Q: What does r2SCAN meta-GGA give for Cu3PS4 in I-42m?
A: The 3d orbital population per Cu atom (occupied states) is 9.7, the Cu 3d-band center vs. VBM (occupied states) is -2.12 eV, the 3p orbital population per P atom (occupied states) is 2.8, the 3p orbital population per S atom (occupied states) is 4.7 and the S 3p-band center vs. VBM (occupied states) is -4.54 eV.

Q: What does r2SCAN meta-GGA give for PmScS3 in Pnma?
A: The 5d orbital population per Pm atom (occupied states) is 1.7, the 3d orbital population per Sc atom (occupied states) is 1.6, the 3p orbital population per S atom (occupied states) is 4.8 and the S 3p-band center vs. VBM (occupied states) is -2.12 eV.

Task: estimate the r2SCAN meta-GGA result for RbBaPaO4 in I4mm.
Answer: 4p orbital population per Rb atom (occupied states) 5.9, Rb 4p-band center vs. VBM (occupied states) -9.66 eV, 5p orbital population per Ba atom (occupied states) 5.9, Ba 5p-band center vs. VBM (occupied states) -11.43 eV, 6d orbital population per Pa atom (occupied states) 1.7 and Pa 6d-band center vs. VBM (occupied states) -2.83 eV

Q: What does r2SCAN meta-GGA give for YZrGe in P4/nmm, no. 129?
A: The 4p orbital population per Ge atom (occupied states) is 3.3 and the occupied Ge 4p band center relative to the Fermi level is -2.30 eV.

Q: What does r2SCAN meta-GGA give for Y2CuAu3Al4 in P-4m2, no. 115?
A: The 4d orbital population per Y atom (occupied states) is 2.1, the occupied Y 4d band center relative to the Fermi level is -2.24 eV, the 3d orbital population per Cu atom (occupied states) is 9.7, the occupied Cu 3d band center relative to the Fermi level is -3.26 eV, the 5d orbital population per Au atom (occupied states) is 9.5 and the occupied Au 5d band center relative to the Fermi level is -5.76 eV.

Task: estimate the r2SCAN meta-GGA result for Pt2MnIn in Pmmn, no. 59.
Answer: 5d orbital population per Pt atom (occupied states) 9.1, occupied Pt 5d band center relative to the Fermi level -3.54 eV, 3d orbital population per Mn atom (occupied states) 5.4, occupied Mn 3d band center relative to the Fermi level -3.47 eV, 5s orbital population per In atom (occupied states) 1.2 and occupied In 5s band center relative to the Fermi level -6.94 eV

Q: What does r2SCAN meta-GGA give for La4Pt3Au in Pmm2, no. 25?
A: The 5d orbital population per Au atom (occupied states) is 9.5 and the occupied Au 5d band center relative to the Fermi level is -5.27 eV.

Q: What does r2SCAN meta-GGA give for Nb2Ni3Cu in P63/mmc, no. 194?
A: The 4d orbital population per Nb atom (occupied states) is 4.4, the occupied Nb 4d band center relative to the Fermi level is -2.38 eV, the 3d orbital population per Ni atom (occupied states) is 8.8, the occupied Ni 3d band center relative to the Fermi level is -2.26 eV, the 3d orbital population per Cu atom (occupied states) is 9.6 and the occupied Cu 3d band center relative to the Fermi level is -3.50 eV.

Task: estimate the r²SCAN+rVV10 result for Ba2AgPaS5 in Cmc21, no. 36.
Answer: 4d orbital population per Ag atom (occupied states) 9.8, Ag 4d-band center vs. VBM (occupied states) -3.40 eV, 5p orbital population per Ba atom (occupied states) 6.0, Ba 5p-band center vs. VBM (occupied states) -12.38 eV, 6d orbital population per Pa atom (occupied states) 2.8 and 5f orbital population per Pa atom (occupied states) 1.7

Q: What does r2SCAN meta-GGA give for Ba8NiIn2 in C2/m?
A: The 5p orbital population per Ba atom (occupied states) is 6.0, the occupied Ba 5p band center relative to the Fermi level is -14.50 eV, the 3d orbital population per Ni atom (occupied states) is 9.2, the occupied Ni 3d band center relative to the Fermi level is -1.48 eV, the 5s orbital population per In atom (occupied states) is 1.7 and the occupied In 5s band center relative to the Fermi level is -4.96 eV.

Q: What does r2SCAN meta-GGA give for MgAu8 in I4/mmm, no. 139?
A: The 5d orbital population per Au atom (occupied states) is 9.8 and the occupied Au 5d band center relative to the Fermi level is -4.50 eV.

Q: What does r²SCAN+U give for MgFeAlO4 in P4122, no. 91?
A: The 3d orbital population per Fe atom (occupied states) is 5.7, the Fe 3d-band center vs. VBM (occupied states) is -5.16 eV, the 3p orbital population per Al atom (occupied states) is 0.7, the Al 3p-band center vs. VBM (occupied states) is -3.72 eV, the 2p orbital population per O atom (occupied states) is 5.3 and the O 2p-band center vs. VBM (occupied states) is -2.31 eV.

Q: What does r2SCAN meta-GGA give for BaGa2AlGe in Imm2, no. 44?
A: The 5p orbital population per Ba atom (occupied states) is 5.9, the occupied Ba 5p band center relative to the Fermi level is -14.15 eV, the 4s orbital population per Ga atom (occupied states) is 1.2, the occupied Ga 4s band center relative to the Fermi level is -6.66 eV, the 4p orbital population per Ga atom (occupied states) is 2.3 and the occupied Ga 4p band center relative to the Fermi level is -3.65 eV.

Q: What does r2SCAN meta-GGA give for Ca3SiO in Pm-3m?
A: The 3p orbital population per Si atom (occupied states) is 4.4, the Si 3p-band center vs. VBM (occupied states) is -1.56 eV, the 2p orbital population per O atom (occupied states) is 5.4 and the O 2p-band center vs. VBM (occupied states) is -5.15 eV.

Q: What does r2SCAN meta-GGA give for Sc4Pd2CuAl in R-3m, no. 166?
A: The 3p orbital population per Al atom (occupied states) is 2.7 and the occupied Al 3p band center relative to the Fermi level is -2.29 eV.

Q: What does r2SCAN meta-GGA give for Ta3BC2 in I4/mmm?
A: The 5d orbital population per Ta atom (occupied states) is 3.7, the occupied Ta 5d band center relative to the Fermi level is -4.64 eV, the 2p orbital population per B atom (occupied states) is 2.6, the occupied B 2p band center relative to the Fermi level is -3.73 eV, the 2p orbital population per C atom (occupied states) is 3.4 and the occupied C 2p band center relative to the Fermi level is -4.81 eV.

Q: What does r2SCAN meta-GGA give for 12442-type KCa2Fe4As4F2?
A: The 4p orbital population per As atom (occupied states) is 4.2, the occupied As 4p band center relative to the Fermi level is -2.98 eV, the 2p orbital population per F atom (occupied states) is 5.8 and the occupied F 2p band center relative to the Fermi level is -6.77 eV.

Q: What does r2SCAN meta-GGA give for TaNb3V in C2/m, no. 12?
A: The 5d orbital population per Ta atom (occupied states) is 3.9, the occupied Ta 5d band center relative to the Fermi level is -1.76 eV, the 4d orbital population per Nb atom (occupied states) is 4.3, the occupied Nb 4d band center relative to the Fermi level is -1.77 eV, the 3d orbital population per V atom (occupied states) is 3.8 and the occupied V 3d band center relative to the Fermi level is -1.48 eV.

Q: What does r²SCAN+rVV10 give for GeTe in R-3m?
A: The 4s orbital population per Ge atom (occupied states) is 1.7, the occupied Ge 4s band center relative to the Fermi level is -8.55 eV, the 4p orbital population per Ge atom (occupied states) is 2.4, the 5s orbital population per Te atom (occupied states) is 1.8, the occupied Te 5s band center relative to the Fermi level is -11.99 eV and the 5p orbital population per Te atom (occupied states) is 4.1.

Task: estimate the r2SCAN meta-GGA result for K2UTe3O12 in R-3m, no. 166.
Answer: 5s orbital population per Te atom (occupied states) 0.8, occupied Te 5s band center relative to the Fermi level -11.20 eV, 5p orbital population per Te atom (occupied states) 1.2, occupied Te 5p band center relative to the Fermi level -7.88 eV, 2p orbital population per O atom (occupied states) 4.8 and occupied O 2p band center relative to the Fermi level -4.67 eV

Task: estimate the r2SCAN meta-GGA result for Ca2MnSe3 in Pnma.
Answer: 3d orbital population per Mn atom (occupied states) 5.4, Mn 3d-band center vs. VBM (occupied states) -2.57 eV, 4p orbital population per Se atom (occupied states) 5.3 and Se 4p-band center vs. VBM (occupied states) -2.25 eV

Task: estimate the r²SCAN+U result for CuSbBO5 in C2/c, no. 15.
Answer: 3d orbital population per Cu atom (occupied states) 9.2, Cu 3d-band center vs. VBM (occupied states) -3.01 eV, 5s orbital population per Sb atom (occupied states) 0.7, Sb 5s-band center vs. VBM (occupied states) -8.79 eV, 5p orbital population per Sb atom (occupied states) 1.1 and Sb 5p-band center vs. VBM (occupied states) -5.46 eV

Q: What does r²SCAN+rVV10 give for C42H24N4 in P-1, no. 2?
A: The 2p orbital population per C atom (occupied states) is 2.8, the C 2p-band center vs. VBM (occupied states) is -5.37 eV, the 1s orbital population per H atom (occupied states) is 0.7, the H 1s-band center vs. VBM (occupied states) is -6.31 eV, the 2p orbital population per N atom (occupied states) is 3.5 and the N 2p-band center vs. VBM (occupied states) is -4.00 eV.

Task: estimate the r2SCAN meta-GGA result for UPdIn in P-62m.
Answer: 6d orbital population per U atom (occupied states) 2.5, occupied U 6d band center relative to the Fermi level -2.52 eV, 5f orbital population per U atom (occupied states) 3.0, occupied U 5f band center relative to the Fermi level -0.53 eV, 4d orbital population per Pd atom (occupied states) 9.1 and occupied Pd 4d band center relative to the Fermi level -3.67 eV